With r2SCAN+SOC, we obtain for Hf2CN (space group R3m) a DOS near E_F (about ±0.4 eV) of 0.310 states/eV per atom. Calculations on Ba3W2O9 (space group R-3c) with r2SCAN+rVV10 yield a formation energy per atom of -2.98 eV per atom. With HSE, we obtain for rhombohedral SnGe3S2Se2 (11-20) (space group No. 160) (3.9 Å thick) an E_vac − E_VBM of 5.30 eV. With HSE, we obtain for tetragonal CrNb4Si3 (101) (space group No. 140) (4.4 Å thick) a DOS near E_F (about ±0.2 eV) of 0.430 states/eV per atom. With BEEF-vdW, we obtain for S substituting for N (3-fold site) in a sheet of W2N3 (1 in 21) (remark: doubtful: it includes the strain energy of another functional's geometry) an energy of substitution of -1.84 eV. With HSE12s, we obtain for tetragonal CaBa (100) (space group No. 129) (14.0 Å thick) a calculated energy gap of 0.00 eV. With LDA+U, we obtain for zinc at the tin position in cassiterite (SnO2) (substituted fraction x = 1/8) (remark: doubtful: a missing or small moment may come from starting with too little spin, or none) a net magnetic moment of the simulation cell (spin only) of 0.000 μ_B and a maximum atom-resolved spin moment of 0.000 μ_B. With r²SCAN, we obtain for monoclinic Ga3Co6Fe (space group No. 11) a DOS near E_F (about ±0.4 eV) of 0.486 states/eV per atom, a near-E_F spin polarization of -30.56 % and a maximum atom-resolved spin moment of 3.057 μ_B. Calculations on neutral rhodium on the gallium site in rhombohedral AlGa2Rh4Y (space group No. 166) (supercell size: 32 atoms, reference: pure elements) with SevenNet-l3i5 (machine-learned potential) yield a defect formation energy of 1.51 eV. With rVV10, we obtain for rhombohedral Pt6ScMg8 (10-11) (space group No. 148) (12.3 Å thick) a work function of 3.87 eV. With HSE, we obtain for monoclinic MnIr2Te6 (010) (space group No. 12) (7.9 Å thick) a magnetic moment per atom of 0.45 μB/atom. With HSE, we obtain for copper at the palladium position (11-fold site) in tetragonal AlPd5Nb (space group No. 123) (substituted fraction x = 1/20) a DOS near E_F (about ±0.4 eV) of 0.394 states/eV per atom.